{"formula": "B5AlAs2Sb4", "sg": "P3m1", "xc": "DFT (PBEsol)", "min. optical phonon freq. at Γ (imag. as negative) [cm-1]": 26.72}
{"formula": "Na3SbS4", "sg": "P-43m", "xc": "DFT (PBEsol)", "enthalpy of formation [eV atom⁻¹]": -0.7}
{"formula": "A15 V3Ga", "sg": "Pm-3n", "xc": "DFT (PBEsol)", "density of electronic states g(E) within roughly 0.2 eV on either side of the Fermi level [states/eV per atom]": 1.844}
{"formula": "Hg3CdS2Se2", "sg": "Cmm2", "xc": "DFT (LDA)", "remark": "without LO-TO splitting", "maximum zone-center phonon frequency (no LO-TO splitting) [cm-1]": 272}
{"formula": "ZrSe", "sg": "Cmcm", "xc": "DFT (PBEsol)", "resistivity ρ at 300 K [μΩ-cm]": 28}
{"formula": "GaAl3P3As", "sg": "Pm", "xc": "PET-OMAD-S (machine-learned potential)", "highest zone-center phonon frequency of the computed cell [cm-1]": 424.1}
{"formula": "HfTaNbC3", "sg": "Imm2", "case": "[100] axis strained by -1.5%, remaining dimensions unchanged", "xc": "DFT (PBEsol)", "density of electronic states g(E) within roughly 0.2 eV on either side of the Fermi level [states/eV per atom]": 0.295, "strain energy [meV/atom]": 4.801, "applied uniaxial stress (σ > 0 for tension) [GPa]": -9.221}
{"formula": "KN3", "sg": "P4/mmm", "xc": "DFT (PBEsol)", "electron band mass [m_0]": 0.69}
{"formula": "LiIr2Ge2", "sg": "I4/mmm", "xc": "MACE-MPA-0 (machine-learned potential)", "arithmetic mean of the Voigt and Reuss shear moduli [GPa]": 30.21, "Hill-averaged Young's modulus [GPa]": 82.69, "c11 [GPa]": 167.3, "c12 [GPa]": 91.72, "c13 [GPa]": 75.49, "c33 [GPa]": 133.8}
{"formula": "PtCu", "sg": "P4/mmm", "xc": "DFT (r2SCAN)", "product of resistivity and electron mean free path in the ab plane [10⁻¹⁶ Ω m²]": 6.233, "ρλ figure of merit for c-axis transport [10⁻¹⁶ Ω m²]": 9.035}
{"formula": "TaZnSi2", "sg": "P4/mmm", "xc": "r2SCAN+rVV10", "enthalpy of formation [eV atom⁻¹]": 0.1}
{"formula": "LiTlZrF6", "sg": "P312", "case": "(0001)-plane biaxial strain: -1.5%", "xc": "DFT (LDA)", "calculated electronic band gap [eV]": 5.2}